According to r2SCAN on r2SCAN+rVV10 geometries, an unsupported 6-cation-layer Hf0.5Zr0.5O2 (101) slab cleaved from the tetragonal P42/nmc phase (indices on the 3.6×3.6×5.2 Å cell, Hf/Zr in alternate planes, no passivation, 1 Zn_Hf and 1 V_O per 45 Å² supercell, dopants directly beneath the surface cation layer) (remark: not checked against measurements; the doped film is only metastable) has a solution energy for uptake of wurtzite ZnO and release of monoclinic HfO2 of 0.388 eV per Zn and a change in vacuum-level discontinuity on dopant incorporation (surface near the dopants minus remote surface) of -0.90 eV.